We ran r²SCAN+rVV10 on rescaled rev-vdW-DF2 geometries on subsurface interstitial B under the W(110) surface (1.8 B atoms/nm², most stable site up to 2.15 Å deep) (remark: the same calculation in rev-vdW-DF2 missed its lab check on pure metals) and found that its absorption energy (B taken from gaseous BH3 minus 3/2 H2, negative if exothermic) is 0.11 eV and its energy relative to B on the surface is 1.36 eV.
We ran RPBE on rescaled rev-vdW-DF2 geometries on subsurface interstitial B under the N-terminated ε-TaN(10-11) surface (1.2 B atoms/nm², most stable site up to 2.15 Å deep) (remark: the same calculation in rev-vdW-DF2 missed its lab check on pure metals; metastable, as a structure with a displaced host atom lies over 1 eV lower) and found that its absorption energy (B taken from gaseous BH3 minus 3/2 H2, negative if exothermic) is 1.60 eV and its energy relative to B on the surface is 1.71 eV.
We ran r²SCAN+rVV10 on rescaled rev-vdW-DF2 geometries on interstitial C in the subsurface of Al/Ru-terminated RuAl(110) (1.3 C/nm², most stable site at a depth of 2.15–4.3 Å) (remark: the same calculation in rev-vdW-DF2 missed its lab check on pure metals; the slab may have a lower magnetic state) and found that its absorption energy (C taken from gaseous CH4 minus 2 H2, negative if exothermic) is 2.35 eV and its energy relative to C on the surface is 1.03 eV.
We ran r²SCAN+rVV10 on rescaled rev-vdW-DF2 geometries on interstitial C in the subsurface of Si/Ti-terminated TiSi(210) (axes b < c < a, 1.0 C atoms/nm², most stable site 2.15 to 4.3 Å deep) (remark: the same calculation in rev-vdW-DF2 missed its lab check on pure metals) and found that its absorption energy (C taken from gaseous CH4 minus 2 H2, negative if exothermic) is 2.52 eV and its energy relative to C on the surface is 0.06 eV.